Computed values

Q: What does DD-r²SCANH give for β-pentalithium aluminate?
A: The calculated Eg is 9.04 eV.

Task: estimate the DD-r²SCANH with spin-orbit coupling result for monoclinic PbCs2Se2 in P21/c, monoclinic.
Answer: calculated Eg 2.65 eV

Task: estimate the DFT-HSE06 result for TiNiSi-type LaPtSn in Pnma.
Answer: calculated Eg 0.00 eV

Q: What does DFT-HSE06 give for Al5La3O12 garnet?
A: The calculated Eg is 5.20 eV.

Task: estimate the DFT-r2SCAN result for monoclinic palladous sulfate (PdSO4) in C2/c, monoclinic.
Answer: calculated Eg 1.47 eV

Task: estimate the r²SCAN+rVV10 result for orthorhombic ZrRaS3 in Pnma, orthorhombic.
Answer: calculated Eg 1.12 eV

Q: What does DFT-HSE06 give for rhombohedral ZnHg3TeS3 in R3m, rhombohedral?
A: The calculated Eg is 0.71 eV.

Q: What does HSE06+D3 give for orthorhombic Cu2SiSe2S in Cmc21, orthorhombic?
A: The calculated Eg is 2.02 eV.

Task: estimate the DFT-r2SCAN result for triclinic VNb11B23H in P1, triclinic.
Answer: calculated Eg 0.00 eV

Q: What does DFT-r2SCAN give for orthorhombic Al2Fe3Si4 in Cmcm, orthorhombic?
A: The calculated Eg is 0.00 eV.

Task: estimate the DFT-r2SCAN result for In3GaO6 in Cm.
Answer: calculated Eg 1.79 eV

Task: estimate the DD-r²SCANH with spin-orbit coupling result for tetragonal TaCu2AgS4 in P-42m, tetragonal.
Answer: calculated Eg 3.20 eV

Task: estimate the DFT-HSE06 result for RaCd2As2 in Pnma.
Answer: calculated Eg 0.51 eV

Q: What does DFT-HSE06 give for Li5Cd2N3 in R-3m?
A: The calculated Eg is 0.64 eV.

Q: What does DFT-HSE06 give for orthorhombic silicon ditelluride (SiTe2) in Ibam, orthorhombic?
A: The calculated Eg is 1.12 eV.

Task: estimate the DFT-HSE06 result for triclinic WTe4O5F20 in P-1, triclinic.
Answer: calculated Eg 5.31 eV

Q: What does r²SCAN+rVV10 give for trigonal RaSe3S4 in P3, trigonal?
A: The calculated Eg is 1.44 eV.

Task: estimate the DFT-HSE06 result for Rb2CaHfO4 in P2/c.
Answer: calculated Eg 5.26 eV

Task: estimate the DFT-HSE06 result for trigonal WTl4TeO12 in P321, trigonal.
Answer: calculated Eg 1.71 eV

Task: estimate the r²SCAN+U result for triclinic V8GaNi7Sr2Ba2O32 in P1, triclinic.
Answer: calculated Eg 0.71 eV

Q: What does DFT-HSE06 give for trigonal tungstia (WO3) in P-3m1, trigonal?
A: The calculated Eg is 3.48 eV.
In experiments on WO3 (phase not stated), the band gap is 2.8 eV (orthorhombic).

Q: What does DD-r²SCANH with spin-orbit coupling give for monoclinic BiSrO3?
A: The calculated Eg is 1.30 eV.

Q: What does DFT-r2SCAN give for LaGdUO6 in P-3m1?
A: The calculated Eg is 1.75 eV.

Q: What does DFT-r2SCAN give for monoclinic LaTaO4 in P21/c?
A: The calculated Eg is 3.96 eV.

Task: estimate the G0W0 with spin-orbit coupling result for triclinic AsS3 in P1, triclinic.
Answer: calculated Eg 3.08 eV

Task: estimate the DFT-HSE06 result for triclinic Zr11Hf24Bi2Ge11O96 in P1, triclinic.
Answer: calculated Eg 2.50 eV

Q: What does DFT-r2SCAN give for tetragonal RuNi2Ta in P42/mmc, tetragonal?
A: The calculated Eg is 0.00 eV.

Q: What does DFT-r2SCAN give for triclinic Hf15AuSr16O48 in P-1, triclinic?
A: The calculated Eg is 0.96 eV.

Q: What does r²SCAN+rVV10 give for trigonal Pt2B in P-3m1, trigonal?
A: The calculated Eg is 0.00 eV.

Task: estimate the DFT-HSE06 result for triclinic NbGa24B7N32 in P1, triclinic.
Answer: calculated Eg 1.04 eV

Task: estimate the DFT-HSE06 result for tetragonal ordered PtSe0.5S0.5 in P-4, tetragonal.
Answer: calculated Eg 1.13 eV

Task: estimate the DFT-HSE06 result for orthorhombic silicon(IV) selenide.
Answer: calculated Eg 2.63 eV
In the lab, SiSe2 (phase not stated) shows a band gap of 2.4 eV.